Simulation summary

formula; symmetry; case; method; remark; result
Si8CGe7; Pm; Ga dopant on a Si site (Ga_Si) (site 4 of 8), 12.5% Ga substitution; HSE06; -; density of states within about 0.4 eV of the Fermi level 0.109 states/eV per atom
Mg7CuO8; P4/mmm; neutral O vacancy defect (Vac_O) (site 1 of 4), 64 atoms/cell; r2SCAN; -; density of states within about 0.4 eV of the Fermi level 0.108 states/eV per atom
Rh3Ga5; P-1; Pb dopant on a Ga site (Pb_Ga) (site 3 of 5), 1/20 substitution; mBEEF; -; density of states within about 0.4 eV of the Fermi level 0.308 states/eV per atom
A15 chromium; -; substitutional Co (Co_Cr) (12-fold site), 1/32 substitution; r2SCAN; -; density of states within about 0.4 eV of the Fermi level 0.791 states/eV per atom
Ta3AlB8; P6/mmm; -; optB86b-vdW; -; density of states within about 0.4 eV of the Fermi level 0.245 states/eV per atom
Ba2CaBiO6; R-3; neutral Ba vacancy defect (Vac_Ba), 30 atoms/cell; HSE12; -; density of states within about 0.4 eV of the Fermi level 0.616 states/eV per atom
Hf5Sb4; I4/m; -; r2SCAN; -; density of states within about 0.4 eV of the Fermi level 0.817 states/eV per atom
Sc2SnAs; R-3m; -; optB88-vdW; -; density of states within about 0.4 eV of the Fermi level 0.393 states/eV per atom
SrPdIn; Pnma; -; SOGGA11; -; density of states within about 0.4 eV of the Fermi level 0.530 states/eV per atom
V3AlC2; P63/mmc; neutral V-on-Al antisite, 48-atom cell; PBEsol; -; density of states within about 0.4 eV of the Fermi level 0.547 states/eV per atom
YNi2In; P63/mmc; neutral Ni-on-In antisite defect (Ni_In), 32 atoms/cell; HISS; -; density of states within about 0.4 eV of the Fermi level 0.428 states/eV per atom
InSnBi; P3m1; neutral Bi vacancy defect (Vac_Bi), 27 atoms/cell; OFR2; -; density of states within about 0.4 eV of the Fermi level 0.543 states/eV per atom
ScTi3Fe8; R3m; -; OFR2; doubtful; "density of states within about 0.4 eV of the Fermi level 0.789 states/eV per atom; spin polarisation near the Fermi level -7.75 %; largest spin moment on one atom 2.106 μB"
La2Rh3CuGa4; P-4m2; In dopant on a Ga site (In_Ga) (site 2 of 3), 1/16 substitution; HSE06; -; density of states within about 0.4 eV of the Fermi level 0.553 states/eV per atom
CaLa2InO; P4/mmm; -; PBEsol; -; density of states within about 0.4 eV of the Fermi level 0.573 states/eV per atom
HfTaNbC3; P3m1; Si substituting for C (site 5 of 6), 1 in 24; PBEsol; -; density of states within about 0.4 eV of the Fermi level 0.349 states/eV per atom